LaTiPt2Al (space group I-4m2, #119) was studied in hybrid DFT (HSE06), where its electronic density of states near the Fermi level (within about 0.2 eV) equals 0.780 states/eV per atom.

Rb2SeCl4Br2 (space group I4/mmm, #139) was studied in PET-MAD-S 1.6 (machine-learned potential), where its ΔHf equals -1.29 eV atom⁻¹.

Within DFT-PBEsol, Mg3Cd2ZnS6 (space group P3m1) is found to have a bulk modulus of 61 GPa.

ordered In0.75Ga0.25P0.75As0.25 (space group Amm2, #38) was studied in hybrid DFT (HSE06), where its calculated smallest valence-to-conduction band gap at the same k-point equals 1.236 eV.